{"compound": "BiAl2AsO6", "space_group": "P-3", "method": "r²SCAN+rVV10", "enthalpy of formation [eV/atom]": -2.32}
{"compound": "SiHS", "space_group": "R3", "method": "r2SCAN meta-GGA", "enthalpy of formation [eV/atom]": -0.35}
{"compound": "K2NiO2", "space_group": "I4/mmm", "method": "r²SCAN+rVV10", "enthalpy of formation [eV/atom]": -1.35}
{"compound": "LiMn2FeF8", "space_group": "Immm", "method": "GGA-PBE", "enthalpy of formation [eV/atom]": -2.41}